First-principles data

| Formula | Space group | System | Theory | Remark | Surface energy γ [J m⁻²] |
|---|---|---|---|---|---|
| Ba5S6Sn(010) | #12 | film thickness 19.9 Å | SCAN+rVV10 | doubtful: it includes the strain energy of another functional's geometry | 0.72 |
| La5Mg6Sr(001) | #71 | film thickness 8.4 Å | r2SCAN+SOC | doubtful: it includes the strain energy of another functional's geometry | 0.84 |
| IrRh(001) | #59 | film thickness 10.8 Å | rev-vdW-DF2 | doubtful: it includes the strain energy of another functional's geometry | 2.80 |
| Fe5Ge | P-3m1 | (11-20) surface, 4.0 Å film | SOGGA | doubtful: it includes the strain energy of another functional's geometry | 2.55 |
| IrV5(100) | #65 | film thickness 6.4 Å | r²SCAN | - | 2.95 |
| Hf4N4Ta(001) | #87 | film thickness 9.1 Å | WC | doubtful: it includes the strain energy of another functional's geometry | 1.98 |
| MgZn3Se3Te | R3m | (11-20) surface, 10.3 Å film | rMS-RPBEl | doubtful: it includes the strain energy of another functional's geometry | 0.23 |
| MgNi2P2(100) | #139 | film thickness 7.6 Å | MACE-MPA-0 (machine-learned potential) | - | 0.88 |